DFT results

crystal  symmetry  system  method  remark  result
alpha-quartz silica  -  Si-site vacancy, charge -1, spin 1/2, about C1 symmetry, nucleus: O with 1 O at 1.44 Å and 1 Si at 1.74 Å, part of the defect, 2.92 Å from the atom with the most spin  DD-PBE0 on HSE06 geometries  this charge is never the stable one  ¹⁷O Fermi contact term -0.51 MHz; b(¹⁷O) in A∥ = a + 2b -0.75 MHz; ¹⁷O quadrupole coupling constant -20.8 MHz; Voronoi spin population of the atom 0.000 electrons
the reaction CH3CH2C(C)(O)CHCC* → CH3CH2C(C)O* + CHCC* on Ru(10-15)  -  -  harmonic transition-state theory on RPBE//rev-vdW-DF2  -  log10 of the forward rate constant in s⁻¹ at 200 °C 4.8; log10 of the forward rate constant in s⁻¹ at 300 °C 6.4; log10 of the forward rate constant in s⁻¹ at 400 °C 7.5; log10(k_rev/s⁻¹) at 300 °C, per site at unit coverages 0.2
SrTiO3 perovskite with 2 Ta on Ti sites and 1 strontium vacancy per 4 f.u.  -  stress-free C2 cell, most stable ordering found, pseudocubic frame with a ≤ b ≤ c  LDA  the same calculation in r2SCAN+rVV10 missed its lab check; the cell is polar, so this may be a frozen ferroelectric's response; omits the quantum motion that keeps real SrTiO3 non-polar  soft TO mode frequency for E ∥ a 40 1/cm; soft-mode frequency along the b axis 45 1/cm; soft-mode wavenumber along c 117 1/cm; Δε_soft/ε_ion along a 0.42; relative contribution of the soft mode to the lattice dielectric constant along b 0.37; relative contribution of the soft mode to the lattice dielectric constant along c 0.43
the Al adatom on Al/Lu-terminated C15 Al2Lu(110)  -  ideal cut, lowest-energy termination  RPBE  the same calculation in r2SCAN missed its lab check on pure metals' adatoms; this ideal face wouldn't be stable in equilibrium  hopping barrier along [-110] 1.50 eV
sublimation 1/2 Al2(C6H9F3NO)2(Me)4(s) → AlC8F3H15NO(g) (C6H9F3NO has SMILES CC(C)(C)N=C([O-])C(F)(F)F)  -  molecular solid, space group P21/c, 2 f.u. per primitive cell, ordered approximation to the disordered crystal  PBE0-D4//rev-vdW-DF2  the same calculation in rev-vdW-DF2 missed its lab check on differences between like compounds  static sublimation energy without vibrational contributions 84.5 kJ mol⁻¹; sublimation enthalpy at 298 K, estimated as the static lattice energy magnitude minus 2RT 79.5 kJ mol⁻¹
α-Al2O3(0001) (initially bare) at a coverage of 15.3 HF/nm²  -  1.37 nm² slab cell  r²SCAN+rVV10  a rebuilt layer, which a real surface needn't reach  number of back bonds broken in the simulation cell 49
SnS-type GeS monolayer  -  with -4% biaxial strain applied, after relaxing an initially polar structure  HSE06 on r²SCAN+rVV10 geometries  not checked against measurements  in-plane component of the 2D polarization 569 pC/m; mean effective charge of a metal cation over its polar off-centre shift 4.6 e
amorphous SiO2 with one OH group per six Si atoms (Si36O75H6 model)  -  reaction Si-OH + HCl → Si-Cl + H2O of one molecule with one Si-OH bond, attack on the Si of one SiO4 unit, at a 1.62 Å bond selected for a low-lying product, leaving O attached to 1 H and 1 Si at an angle of 124°  r²SCAN+rVV10  the glass is a bond-switching model  ZPE correction to the energy of the unreacted molecule next to the bond (relative to the free gas and bare glass) 0.07 eV; zero-point energy correction to the transition-state energy relative to the free gas and the empty glass 0.13 eV; zero-point contribution to the reaction energy (referenced to the isolated molecule and the empty glass, by-product in the gas phase) 0.05 eV
monoclinic hafnia  -  C at an interstitial site, net magnetization 1 μB (q = +1), 0 μB (q = 0)  r2SCAN  such barriers missed their lab check, and real ones can be far lower  ΔEb for electron capture, q = +1 (classical, from potential energy curves along the configuration coordinate) 0.02 eV; activation barrier for capture of an electron at charge +1, Marcus model 0.01 eV
amorphous WN with one added Bi atom  -  geometry-optimized from the largest cavities, site average  r2SCAN  not checked against measurements; a learned potential made the glass; the glass settled further at some sites  insertion energy relative to bulk Bi 2.17 eV
gas-phase dissociative electron attachment e⁻ + InCl2(dmae) → InCl2 + dmae⁻  -  dmae: 2-dimethylaminoethoxo  B2GP-PLYP-D3(BJ)//ωB97X-D3(BJ)  not checked against measurements  thermodynamic energy threshold E_thr at 0 K 2.36 eV
gaseous WOBr  -  name: bromooxotungsten  ωB97M-V//ωB97X-D3(BJ)  not checked against measurements  vertical IE 8.96 eV; adiabatic ionisation energy 8.42 eV; VEA 1.89 eV
gaseous RhO⁻  -  triplet, anion of: rhodium monoxide  r²SCAN-D4//ωB97X-D3(BJ)  -  E_elec(S = 2) − E_elec(S = 1) 0.60 eV
oxygen-deficient Al-doped rutile TiO2 (2 Ti-site Al and 1 O vacancy in 16 f.u.)  -  lowest arrangement found, (100) film at 0% biaxial strain, space group Fmm2, the ideal rutile cell's axes  LDA  not checked against measurements; functionals give different space groups  a-axis lattice constant 4.536 angstrom; unit-cell edge length b 4.536 angstrom; c 2.912 angstrom; V_cell/Z 29.96 Å3; maximum deviation of the cell angles from 90° 1.1 deg
amorphous In-Ga-Zn-O (In:Ga:Zn = 3:1:2)  -  O atom (bonded to 2 In and 2 Zn; 3.28 Å from the defect) at an O vacancy (charge +2; the missing O was bonded to 1 In, 1 Ga and 2 Zn; nearest metals Zn at 2.3 Å, In at 2.7 Å, Zn at 2.7 Å, Ga at 2.9 Å and Ga at 3.3 Å)  r2SCAN  not checked against measurements; a learned potential made the glass; without the cell's charged background, about 0.2 eV higher per unit of positive charge; with the core hole its sign may differ  initial-state chemical shift of the O 1s binding energy from its mean in the defect-free film 0.06 eV; change in the atom's initial-state O 1s binding energy on introducing the defect -0.03 eV
2H-tungsten disulfide  #194  B at an interstitial site  HSE06  a lower state may be missing; a charge may not be stable; this method missed its lab check on levels  no-phonon line energy for electron trapping by the defect in charge state 0 1.09 eV; relaxation energy for electron capture in charge state 0 0.05 eV; photoluminescence peak energy for radiative recombination of a conduction-band electron with the defect in charge state 0 1.04 eV; 300 K emission peak width (FWHM) for capture of a CBM electron by the 0 charge state 0.11 eV
elementary step SiI2* → SiI* + I* at the Ni/Si-terminated (111) surface of NiSi  -  -  harmonic transition-state theory on RPBE//rev-vdW-DF2  the saddle has no imaginary mode on a rigid slab; the surface itself rearranges; the barrier may be too low, as DFT didn't follow the whole path  log10(k_rev/s⁻¹) at 300 °C, per site at unit coverages 3.9; log10 of the fraction of gas-phase collisions with the surface that lead to reaction at 300 °C 0.0
cyclo-C(CH3)CH2CH2CHCH/Al3Sc(111) (Al/Sc termination)  -  -  r²SCAN+rVV10//rev-vdW-DF2  the same calculation in rev-vdW-DF2 missed its lab check  E_form using CH4 gas and H2 gas as references 5.61 eV
the gas-phase reaction GaH(NMe2)2 → GaH(NMe2) + NMe2  -  -  r²SCAN-D4//PBE0-D3(BJ)  not checked against measurements  DH_298 (bond dissociation enthalpy) 285.5 kJ mol⁻¹
electron-induced heterolytic cleavage CH2(SiH3)2 → SiH3CHSiH3⁺ + H⁻ with isomerization of the cation in the gas phase  -  parent molecule: 1,3-disilapropane  CCSD(T)//ωB97X-D3(BJ)  not checked against measurements  thermodynamic energy threshold E_thr at 0 K 9.84 eV
a shorted capacitor of polar (Pca21) Hf0.5Zr0.5O2 (001) between Co-ended CoSi2(001) electrodes  -  8 cation planes thick, ordered alloy, fluorite-type CoSi2 strained to fit the film, abrupt single-domain model, polarization counted from cubic fluorite, at the interface that the polarization points toward  r²SCAN+rVV10  not checked against measurements; the electrode is strained by up to 5.1%; the film reconstructed here  areal density of contacts between oxygen in the film and cobalt in the electrode 7.6 per nm²; minimum d(O–Co) across the interface (film O, electrode Co) 1.90 angstrom; average contact length d_avg from oxygen in the film to cobalt in the electrode 1.90 angstrom; areal density of contacts between hafnium in the film and cobalt in the electrode 15.1 per nm²; minimum d(Hf–Co) across the interface (film Hf, electrode Co) 2.90 angstrom; average contact length d_avg from hafnium in the film to cobalt in the electrode 3.14 angstrom
gas-phase reaction TaEt2 → TaEt + Et  -  -  a collision-limit estimate on ωB97M(2)//PBE0-D3(BJ)  not checked against measurements  log10 of the upper limit to the high-pressure-limit rate constant (s⁻¹) at 200 °C -15.3; log10 of the upper limit to the high-pressure-limit rate constant (s⁻¹) at 300 °C -9.1; log10 of the upper limit to the high-pressure-limit rate constant (s⁻¹) at 400 °C -4.8
polar orthorhombic (Pca21) Hf0.5Zr0.5O2 with Ge on 9.38% of the cation sites  -  0 GPa, Zr15Hf14Ge3O64 quasirandom supercell, single configuration  HSE06  not checked against measurements; the polar phase is strongly distorted  calculated bandgap (counting any defect levels) 5.74 eV
amorphous Ga-Zn oxide (Ga:Zn = 5:1)  -  Ga atom (neighbours O at 1.81, 1.82, 1.87 and 1.89 Å; nearest metal Ga at 3.02 Å; 5.18 Å from the defect) at an O vacancy holding one H (charge 0; as H on metal; the missing O was bonded to 3 Ga; nearest metals Ga at 1.8 Å, Ga at 1.9 Å, Ga at 2.8 Å, Ga at 2.9 Å and Zn at 3.4 Å)  HSE06 on r²SCAN geometries  not checked against measurements; a learned potential made the glass; the structure isn't a minimum in HSE06; this method's Ga and In couplings were 30 to 70% too small in two measured radicals; the isotropic part lacks core polarization; this form is never the stable one in HSE06  ⁶⁹Ga isotropic HFC constant 41.3 MHz; smallest-magnitude principal value of the ⁶⁹Ga hyperfine tensor 38.4 MHz; ⁶⁹Ga hyperfine tensor eigenvalue of second-largest magnitude 38.9 MHz; ⁶⁹Ga hyperfine principal value (largest in magnitude) 46.5 MHz